Simulation summary

Formula & Symmetry & Functional & Energy of formation [eV per atom] \\
\hline
rhombohedral As2Ba6Cd2S5 & R-3m & r2SCAN & -1.89 \\